Calculated properties

According to transition-state theory on ωB97M-V//r2SCAN+rVV10 with a CCSD(T) cluster correction, the etch step (*Si)3SiH + HF(g) → (*Si)3SiF + H2(g) (HF replacing H) on Si(111) terminated with one H per outermost Si atom (periodic surface cell, 1.15 nm² in area) (remark: r2SCAN+rVV10 missed its lab check on barriers) has a lg(r/s⁻¹) per free surface site at 25 °C, starting from the gas at a pressure of 1 Torr of -21.8, a lg(r/s⁻¹) per free surface site at 250 °C, starting from the gas at a pressure of 1 Torr of -11.0 and a lg(r/s⁻¹) per free surface site at 600 °C, starting from the gas at a pressure of 1 Torr of -5.1.
At the transition-state theory on ωB97M-V//r2SCAN+rVV10 level, the etch step (*NH)3SiF + H2O(g) → (*NH)2SiF(OH) + *NH2 (H2O breaking the Si-N back bond; NH in place of three of the site's O neighbours) on α-cristobalite SiO2(101) with 4.9 single silanols per nm² (1.63 nm² cell) (remark: r2SCAN+rVV10 missed its lab check on barriers) shows a lg(r/s⁻¹) per free surface site at 25 °C, starting from the gas at a pressure of 1 Torr of -14.1, a lg(r/s⁻¹) per free surface site at 250 °C, starting from the gas at a pressure of 1 Torr of -7.4, a lg(r/s⁻¹) per free surface site at 600 °C, starting from the gas at a pressure of 1 Torr of -3.7, a log10 k<sub>ads</sub>→TS (s⁻¹) at 25 °C, adsorbed state as reactant of -13.5, a log10 k<sub>ads</sub>→TS (s⁻¹) at 250 °C, adsorbed state as reactant of -2.6 and a log10 k<sub>ads</sub>→TS (s⁻¹) at 600 °C, adsorbed state as reactant of 3.2.